Calculated properties

## H_i defect in amorphous In-Ge oxide, cation ratio In:Ge = 5:1, q = +1, O–H group with O–In = 2.19, 2.20, 2.50 Å and H···O = 2.04 Å to the next O
r2SCAN results
remark: a learned potential made the glass; this method's wavenumbers just missed their lab check
harmonic O-H stretch wavenumber: 3544 cm-1
O-H bond length: 0.975 Å
Bader charge of H: 0.60 e

## interstitial H in amorphous In-Si oxide (In:Si = 14:1), charge -1, as a hydroxyl whose O is bonded to In at 2.35 Å, In at 2.41 Å, In at 2.41 Å, with the next O 1.86 Å from H
r2SCAN results
remark: a learned potential made the glass; this method's wavenumbers just missed their lab check
harmonic O-H stretch wavenumber: 3362 cm-1
O-H bond length: 0.983 Å
Bader charge of H: 0.58 e

## H_i defect in amorphous In-Hf oxide, cation ratio In:Hf = 5:1, charge state -1, H forms a hydroxyl on an O with two In neighbours (2.10, 2.34 Å) and one Hf (2.45 Å), nearest other O 1.69 Å from H
r2SCAN results
remark: a learned potential made the glass; this method's wavenumbers just missed their lab check
harmonic O-H stretch wavenumber: 3236 cm-1
O-H bond length: 0.987 Å
Bader charge of H: 0.61 e

## H interstitial in amorphous In-Ga-Zn-O (In:Ga:Zn = 2:1:2), q = +1, H attached to an O that binds In at 2.10 Å and 2.20 Å, with the second-nearest O 1.64 Å from H
r2SCAN results
remark: a learned potential made the glass; this method's wavenumbers just missed their lab check
harmonic O-H stretch wavenumber: 2863 cm-1
O-H bond length: 1.008 Å
Bader charge of H: 0.63 e

## H_i defect in amorphous Sn-Zn oxide, cation ratio Sn:Zn = 1:2, q = -1, H attached to an O that binds Sn at 2.08 Å and 2.13 Å, with the second-nearest O 1.59 Å from H
r2SCAN results
remark: a learned potential made the glass; this method's wavenumbers just missed their lab check
harmonic O-H stretch wavenumber: 2868 cm-1
O-H bond length: 1.008 Å
Bader charge of H: 0.63 e

## H_i defect in amorphous In-Sb oxide, cation ratio In:Sb = 5:1, q = -1, H attached to an O that binds In at 2.12 Å and 2.28 Å, with the second-nearest O 1.81 Å from H
r2SCAN results
remark: a learned potential made the glass; this method's wavenumbers just missed their lab check
harmonic O-H stretch wavenumber: 3427 cm-1
O-H bond length: 0.980 Å
Bader charge of H: 0.59 e